{"formula": "amorphous InGaZnO4", "case": "O atom (bonded to 3 Ga; 3.33 Å from the defect) at an O vacancy (charge +2; the missing O was bonded to 2 In and 1 Zn; nearest metals Zn at 2.0 Å, In at 2.1 Å, In at 2.3 Å, Zn at 2.7 Å and Zn at 3.1 Å)", "xc": "HSE06 on r2SCAN geometries", "remark": "such values missed their lab check; a learned potential made the glass", "C_Q (e²qQ/h) of ¹⁷O [MHz]": 4.74}